DFT results

When the yttrium zirconium nitride YZr5N4 [C2/m, no. 12] is calculated with r2SCAN, the mean Bader charge (Y) is 1.77 e, the mean Bader charge (Zr) is 1.23 e and the mean Bader charge (N) is -1.98 e.

When the zinc iron tantalum oxide Zn2FeTaO6 [P21/m, no. 11] is calculated with r2SCAN+U, the electron mass (along a) is 4.4 m_e and the electron mass (normal to the ab plane) is 35 m_e.

We ran r2SCAN on the Fe-Co-Al compound FeCo4Al5 [P4/mmm, no. 123] and found that its plasma frequency is 3.38 eV, its rms Fermi velocity is 5.07 ×10⁵ m/s, its resistivity times mean free path is 22.9 ×10⁻¹⁶ Ω m², its lowest plasma frequency is 3.25 eV, its highest plasma frequency is 3.44 eV and its resistivity times mean free path along best axis is 21.8 ×10⁻¹⁶ Ω m².

When C8H8Ag2N6O7S [Cc, no. 9] is calculated with HSE06, the calculated band gap is 3.20 eV.

When Sc8P4Se3 [C2/m] is calculated with r2SCAN, the resistivity times mean free path along worst axis is 29.3 ×10⁻¹⁶ Ω m².

When the thallium cerium copper sulfide TlCeCuS3 [Cmcm, no. 63] is calculated with r2SCAN shifted to the HSE06 gap, the refractive index at long wavelengths is 2.79, the electronic permittivity is 7.78, the refractive index at 589 nm is 3.45, the birefringence at long wavelengths is 0.339, the birefringence at 589 nm is 0.762 and the onset of direct absorption at 1 per μm is 1.68 eV.

When the chromium manganese carbide Cr2MnC [Cmcm, no. 63] is calculated with r2SCAN, the resistivity times mean free path along worst axis is 41.3 ×10⁻¹⁶ Ω m².

We ran r2SCAN on Ag2ZnAl [Imm2] and found that its electrons per atom (filled shells, Ag 4d) is 9.8, its band centre from the Fermi level (filled shells, Ag 4d) is -5.85 eV, its electrons per atom (filled shells, Zn 3d) is 10, its band centre from the Fermi level (filled shells, Zn 3d) is -8.17 eV, its electrons per atom (filled shells, Al 3p) is 2.9 and its band centre from the Fermi level (filled shells, Al 3p) is -4.05 eV.

We ran r2SCAN on GeSi2Ti3Zr3 [P-62m, no. 189] and found that its absorption of a small sphere in water (400 to 700 nm) is 15 μm²/μm³ and its absorption of a small sphere in water (700 to 1350 nm) is 3.9 μm²/μm³.

When Ti [Fmmm] is calculated with r2SCAN, the mean Bader basin volume (Ti) is 17.6 Å³.

When Hf2ON2 [P1] is calculated with r2SCAN, the electron density of states mass is 0.68 m_e, the effective density of conduction states at 300 K is 1.4e+19 per cm³, the distance to the next conduction band is 0.63 eV, the hole mass is 4.0 m_e, the hole density of states mass is 6.6 m_e and the effective density of valence states at 300 K is 4.3e+20 per cm³.

We ran r2SCAN on ZrRh3Ga2 [P-3m1] and found that its states at the Fermi level is 0.62 per eV per atom.